Calculated properties

## (Si2Ga)≡N• dangling bond near the Si3N4/polar GaN interfaces, 1.3 Å into the amorphous Si3N4 from interface 1, the Ga face, (0001), of GaN against Si3N4, total charge 0, reaction: N-H + H′2 → N-H′ + HH′
HISS results
remark: one path at one site in one model; an end point may not be fully relaxed; more than one step, with one saddle converged; not checked against measurements
energy of the transition state relative to the neutral passivated site alone and H2 in the gas: 2.55 eV

## N3≡Ga• dangling bond near the SiO2/GaN polar-face interfaces, 0.7 Å into the GaN from interface 1, the Ga face, (0001), of GaN against SiO2, total charge 0, reaction: Ga-H + H′2 → Ga-H′ + HH′
r²SCAN results
remark: one path at one site in one model; an end point may not be fully relaxed; more than one step, with one saddle converged; not checked against measurements
energy of the transition state relative to the neutral passivated site alone and H2 in the gas: 1.18 eV

## an Al dangling bond (backed by three N) near the interface of Si3N4 on the polar faces of Al0.25Ga0.75N, 0.7 Å into the Al0.25Ga0.75N from interface 1, the metal face, (0001), of Al0.25Ga0.75N against Si3N4, total charge 0, reaction: Al-H + H′2 → Al-H′ + HH′
HISS results
remark: one path at one site in one model; more than one step, with one saddle converged; not checked against measurements
energy of the transition state relative to the neutral passivated site alone and H2 in the gas: 1.73 eV

## a Si dangling bond (backed by two Si and one O) near the interface of HfO2 on Si(001), 0.6 Å into the Si from interface 2, the lower (001) face of Si against HfO2, total charge 0, reaction: Si-H + H′2 → Si-H′ + HH′
HSE results
remark: one path at one site in one model; this method missed its lab check
energy of the transition state relative to the neutral passivated site alone and H2 in the gas: 2.20 eV

## silicon dangling bond back-bonded to three silicon atoms near the interface of Al2O3 with Si(001), 0.9 Å into the Si from interface 1, the upper (001) face of Si against Al2O3, total charge 0, reaction: Si-H + H′2 → Si-H′ + HH′
HSE results
remark: one path at one site in one model; more than one step, with one saddle converged; this method missed its lab check
energy of the transition state relative to the neutral passivated site alone and H2 in the gas: 2.03 eV

## a Ge dangling bond (backed by two Ge and one O) near the interface of GeO2 on Ge(001), 0.9 Å into the Ge from interface 1, total charge 0, reaction: Ge-H + H′2 → Ge-H′ + HH′
HISS results
remark: one path at one site in one model; an end point may not be fully relaxed; more than one step, with one saddle converged; not checked against measurements
energy of the transition state relative to the neutral passivated site alone and H2 in the gas: 3.21 eV

## Si dangling bond with two Ge back bonds and one O back bond near the interface between a HfO2/SiO2 stack and Si0.75Ge0.25(001) strained to the Si lattice constant, 0.4 Å into the Si0.75Ge0.25 from interface 4, the lower (001) face of Si0.75Ge0.25 against SiO2, total charge 0, reaction: Si-H + H′2 → Si-H′ + HH′
HISS results
remark: one path at one site in one model; the same calculation in HSE06 missed its lab check
energy of the transition state relative to the neutral passivated site alone and H2 in the gas: 2.36 eV
energy of the final state relative to the neutral passivated site alone and H2 in the gas: -0.14 eV

## a Ga dangling bond (backed by two As and one O) near the interface of Al2O3 on Ga-terminated GaAs(001), 0.8 Å into the GaAs from interface 1, the upper cation-terminated (001) face of GaAs against Al2O3, total charge 0, reaction: Ga-H + H′2 → Ga-H′ + HH′
r²SCAN results
remark: one path at one site in one model; a doubtful saddle; no saddle lies above both ends; not checked against measurements
energy of the transition state relative to the neutral passivated site alone and H2 in the gas: 1.67 eV